Crystal	Space group	Functional	Calculated band gap [eV]
monoclinic BiLaO₄	C2/c	HSE06	2.68
trigonal In₂Mg₂Se₄S	P-3m1	HSE06	1.67
Ag2CdGeTe2S2	C2	evGW0	1.22
monoclinic LaCs₃F₆	C2/m	DD-r2SCANH with spin-orbit coupling	10.72
ZrI4	P2/c	HSE06	2.58
double perovskite ScCa₂SbO₆	-	DD-RSH-CAM with spin-orbit coupling	7.55
orthorhombic CdBiRbTe₃	Cmcm	HSE06	1.26
Cu2BeSiS4	I-42m	r2SCAN+rVV10	1.82
monoclinic Hf₄YN	C2/c	r2SCAN	0.00
orthorhombic cadmium orthosilicate	Pnma	HSE06	3.35
rhombohedral Ir₂Ni₃	R-3m	r2SCAN	0.00
monoclinic VBaCsSe₄	P2₁/m	HSE06	1.90